First-principles data

Q: What does mBEEF give for Cd4ZnHgS3Te3 (space group Cm) (remark: doubtful: it includes the strain energy of another functional's geometry)?
A: The alloy formation enthalpy from the Cm parent compounds Cd4Hg2S3Te3 and Cd4Zn2S3Te3 is -4.373 meV atom⁻¹.